DFT-PBE run on Hf3Nb4 [Fmm2, No. 42], uniaxial strain ∥ [010]: -1% finished: longest Nb bond length in the first coordination shell = 3.458 Å, average Poisson strain = 0.360 %
DFT-PBEsol run on CrTiHfN3 [Imm2, No. 44] finished: a-axis lattice constant = 3.039 Å, length of lattice vector b = 4.317 Å, lattice parameter c = 9.006 Å, mass density = 9.006 g/cm³, avg. NN distance rNN = 2.090 Å, distance from hafnium to the closest atom in its first coordination shell = 2.155 Å
DFT-PBE run on MnWF6 [R-3, No. 148], -0.8% (0001) biaxial strain finished: net magnetic moment μ = 0.38 Bohr magnetons per atom
PBE0@PBE run on smithsonite (ZnCO3) [R-3c, No. 167], pressure: 5 GPa finished: computed lowest direct band-gap energy E_dir = 7.794 eV
HSE06@PBE run on In3Ga4AlSe8 [P3m1], +2% uniaxial strain along [1-100] finished: computed lowest direct band-gap energy E_dir = 1.111 eV
SevenNet-l3i5 (machine-learned potential) run on RhCoIr2 [C2/m] (remark: not the ground state) finished: incompressibility = 291 GPa
CHGNet 0.3.0 (machine-learned potential) run on Nb5Ge3 [I4/mcm, No. 140], -4.5% (110) biaxial strain finished: volume per atom = 16.6 Å³ per atom
PET-OMAD-S (machine-learned potential) run on B3 TiC finished: E_f = -0.12 eV/atom [expt.: TiC (Fm-3m): formation enthalpy -183.4 kJ/mol (298 K)]